{"compound": "gas-phase reaction HfCp2Cl2 → HfCpCl2 + Cp", "method": "a collision-limit estimate on r2SCAN-D4//PBE0-D3(BJ)", "remark": "not checked against measurements", "log10 of an upper bound on the high-pressure rate constant in s⁻¹ (200 °C)": -18.4, "log10 of an upper bound on the high-pressure rate constant in s⁻¹ (300 °C)": -11.6, "log10 of an upper bound on the high-pressure rate constant in s⁻¹ (400 °C)": -6.9}
{"compound": "gas-phase reaction MoF5(OH) → MoF5 + OH", "method": "a collision-limit estimate on ωB97M(2)//PBE0-D3(BJ)", "remark": "not checked against measurements", "log10 of an upper bound on the high-pressure rate constant in s⁻¹ (200 °C)": -12.9, "log10 of an upper bound on the high-pressure rate constant in s⁻¹ (300 °C)": -7.5, "log10 of an upper bound on the high-pressure rate constant in s⁻¹ (400 °C)": -3.7}
{"compound": "the gas-phase reaction AlH2(hmds) → AlH2 + hmds", "system": "hmds: bis(trimethylsilyl)amido", "method": "a collision-limit estimate on r2SCAN-D4//PBE0-D3(BJ)", "remark": "not checked against measurements", "log10 of an upper bound on the high-pressure rate constant in s⁻¹ (200 °C)": -28.6, "log10 of an upper bound on the high-pressure rate constant in s⁻¹ (300 °C)": -20.3, "log10 of an upper bound on the high-pressure rate constant in s⁻¹ (400 °C)": -14.4}
{"compound": "gas-phase reaction TiPh(NMe2)3 → Ti(NMe2)3 + Ph", "method": "a collision-limit estimate on PBE0-D3(BJ)", "remark": "not checked against measurements", "log10 of an upper bound on the high-pressure rate constant in s⁻¹ (200 °C)": -14.6, "log10 of an upper bound on the high-pressure rate constant in s⁻¹ (300 °C)": -8.7, "log10 of an upper bound on the high-pressure rate constant in s⁻¹ (400 °C)": -4.5}
{"compound": "the gas-phase reaction AlEt3(AsH3) → AlEt3 + AsH3", "method": "a collision-limit estimate on ωB97M-V//PBE0-D3(BJ)", "remark": "not checked against measurements; at the collision or kT/h limit", "log10 of an upper bound on the high-pressure rate constant in s⁻¹ (200 °C)": 13.0}
{"compound": "gas-phase reaction Rh(Me-amd)(cod) → Rh(cod) + Me-amd", "system": "Me-amd: N,N'-dimethylacetamidinato, cod: 1,5-cyclooctadiene", "method": "a collision-limit estimate on ωB97M-V//PBE0-D3(BJ)", "remark": "not checked against measurements; unsure, as CCSD(T) disagrees", "log10 of an upper bound on the high-pressure rate constant in s⁻¹ (200 °C)": -20.3, "log10 of an upper bound on the high-pressure rate constant in s⁻¹ (300 °C)": -13.1, "log10 of an upper bound on the high-pressure rate constant in s⁻¹ (400 °C)": -8.1}
{"compound": "gas-phase reaction CuCl(N2) → CuCl + N2", "method": "a collision-limit estimate on CCSD(T)//PBE0-D3(BJ)", "remark": "not checked against measurements", "log10 of an upper bound on the high-pressure rate constant in s⁻¹ (200 °C)": 4.2, "log10 of an upper bound on the high-pressure rate constant in s⁻¹ (300 °C)": 6.4, "log10 of an upper bound on the high-pressure rate constant in s⁻¹ (400 °C)": 8.0}
{"compound": "gas-phase reaction [Sr(OH)2]2 → 2 Sr(OH)2", "method": "a collision-limit estimate on CCSD(T)//PBE0-D3(BJ)", "remark": "not checked against measurements", "log10 of an upper bound on the high-pressure rate constant in s⁻¹ (200 °C)": -11.9, "log10 of an upper bound on the high-pressure rate constant in s⁻¹ (300 °C)": -6.8, "log10 of an upper bound on the high-pressure rate constant in s⁻¹ (400 °C)": -3.3}
{"compound": "the gas-phase reaction Si(NMe2)4 → Si(NMe2)3 + NMe2", "method": "a collision-limit estimate on ωB97M(2)//PBE0-D3(BJ)", "remark": "not checked against measurements", "log10 of an upper bound on the high-pressure rate constant in s⁻¹ (200 °C)": -24.8, "log10 of an upper bound on the high-pressure rate constant in s⁻¹ (300 °C)": -16.8, "log10 of an upper bound on the high-pressure rate constant in s⁻¹ (400 °C)": -11.1}
{"compound": "the gas-phase reaction SnCl3(NCO) → SnCl3 + NCO", "method": "a collision-limit estimate on r2SCAN-D4//PBE0-D3(BJ)", "remark": "not checked against measurements", "log10 of an upper bound on the high-pressure rate constant in s⁻¹ (200 °C)": -17.3, "log10 of an upper bound on the high-pressure rate constant in s⁻¹ (300 °C)": -11.1, "log10 of an upper bound on the high-pressure rate constant in s⁻¹ (400 °C)": -6.8}
{"compound": "gas-phase reaction MoOBr3 → MoBr3 + O", "method": "a collision-limit estimate on ωB97M-V//PBE0-D3(BJ)", "remark": "not checked against measurements", "log10 of an upper bound on the high-pressure rate constant in s⁻¹ (200 °C)": -46.0, "log10 of an upper bound on the high-pressure rate constant in s⁻¹ (300 °C)": -35.1, "log10 of an upper bound on the high-pressure rate constant in s⁻¹ (400 °C)": -27.4}
{"compound": "gas-phase reaction YCl2(NEt2) → YCl2 + NEt2", "method": "a collision-limit estimate on r2SCAN-D4//PBE0-D3(BJ)", "remark": "not checked against measurements", "log10 of an upper bound on the high-pressure rate constant in s⁻¹ (200 °C)": -19.4, "log10 of an upper bound on the high-pressure rate constant in s⁻¹ (300 °C)": -12.7, "log10 of an upper bound on the high-pressure rate constant in s⁻¹ (400 °C)": -7.9}
{"compound": "gas-phase reaction [TaCl5]2 → 2 TaCl5", "method": "a collision-limit estimate on ωB97M-V//PBE0-D3(BJ)", "remark": "not checked against measurements", "log10 of an upper bound on the high-pressure rate constant in s⁻¹ (200 °C)": 12.0}
{"compound": "the gas-phase reaction InCl2(NC4H8) → InCl2 + NC4H8", "system": "NC4H8: pyrrolidino", "method": "a collision-limit estimate on ωB97M(2)//PBE0-D3(BJ)", "remark": "not checked against measurements", "log10 of an upper bound on the high-pressure rate constant in s⁻¹ (200 °C)": -6.7, "log10 of an upper bound on the high-pressure rate constant in s⁻¹ (300 °C)": -2.0, "log10 of an upper bound on the high-pressure rate constant in s⁻¹ (400 °C)": 1.2}
{"compound": "gas-phase reaction SiCl3(NC4H8) → SiCl3 + NC4H8", "system": "NC4H8: pyrrolidino", "method": "a collision-limit estimate on CCSD(T)//PBE0-D3(BJ)", "remark": "not checked against measurements", "log10 of an upper bound on the high-pressure rate constant in s⁻¹ (200 °C)": -25.7, "log10 of an upper bound on the high-pressure rate constant in s⁻¹ (300 °C)": -17.8, "log10 of an upper bound on the high-pressure rate constant in s⁻¹ (400 °C)": -12.2}
{"compound": "gas-phase reaction BiMe2Cl → BiMe2 + Cl", "method": "a collision-limit estimate on CCSD(T)//PBE0-D3(BJ)", "remark": "not checked against measurements", "log10 of an upper bound on the high-pressure rate constant in s⁻¹ (200 °C)": -18.9, "log10 of an upper bound on the high-pressure rate constant in s⁻¹ (300 °C)": -12.8, "log10 of an upper bound on the high-pressure rate constant in s⁻¹ (400 °C)": -8.4}